Simulation summary

HSE06 predicts that a neutral scandium monovacancy (V_Sc) (site 1 of 3) in orthorhombic Ga2InSc3N6 [Amm2, #38] (24-atom cell) has a calculated largest gap near EF of 2.486 eV and a calculated energy gap between occupied and unoccupied states of 0.000 eV.

HISS predicts that tetragonal BeSr3N2O (110) [P4/mmm, #123] (13.2 Å film) has a calculated energy band gap of 2.19 eV.

AM05 predicts that monoclinic Ag2La2O5 (100) [C2/m, #12] (18.4 Å film) has a density of states N(E) averaged over approximately EF ± 0.2 eV of 0.311 states/eV per atom.

r2SCAN gives monoclinic SnPd8Sb2 (100) [C2/m, #12] (13.8 Å film) a specific surface energy of 0.97 J m-2.

HSE06 predicts that the (100) surface of Hf2NiZnN [P4/nmm] (6.8 Å film) has a WF of 3.68 eV.

r2SCAN gives the (11-20) surface of NiNbP2 [P63/mmc] (8.4 Å film) a density of states N(E) averaged over approximately EF ± 0.2 eV of 0.403 states/eV per atom.

rev-vdW-DF2 predicts that a bismuth dopant on a tellurium site (Bi_Te) (site 2 of 2) in orthorhombic TeS [P212121, #19] (1 in 16) has a calculated largest gap near EF of 0.615 eV and a calculated energy gap between occupied and unoccupied states of 0.000 eV.

HSE06 predicts that monoclinic AuLaO3 (100) [P21/m, #11] (15.3 Å film) has an EA of 1.86 eV.

AM05 gives monoclinic Ni2Pt4Fe3 [C2/m, #12] (remark: doubtful: it includes the strain energy of another functional's geometry) a heat of formation of -0.15 eV atom⁻¹.

r2SCAN gives a neutral arsenic monovacancy (V_As) (site 5 of 5) in monoclinic Al2Ga4PAs5 [Pm, #6] (24-atom cell) a net spin magnetisation per cell of 0.925 μB and a largest local magnetic moment (spin contribution) of 0.097 μB.

HSE06 predicts that orthorhombic NiTaP (100) [Pnma, #62] (6.0 Å film) has a calculated energy band gap of 0.00 eV.

PET-OMat-S (machine-learned potential) gives Zr3TiTa2Ge4 [Amm2] an atomic volume of 18.0 Å³/atom.

r2SCAN gives a neutral oxygen monovacancy (v_O) (next to 1 Nb and 1 W) in tetragonal W2NbVO10 [P4mm, #99] (28-atom cell, from the pure elements) an energy of formation of 5.80 eV.

PBEsol gives a neutral hafnium monovacancy (V_Hf) in trigonal Zr3HfN2 [P-3m1, #164] (36-atom cell, from the pure elements) an energy of formation of 3.71 eV.

r2SCAN+rVV10 predicts that monoclinic BiInS2 [Cm, #8] has a K0 of 30 GPa.

HSE03 predicts that a neutral selenium-on-palladium antisite (Se_Pd) in monoclinic PdBa4SeI2 [P2/m, #10] (32-atom cell) has a density of states N(E) averaged over approximately EF ± 0.4 eV of 0.619 states/eV per atom.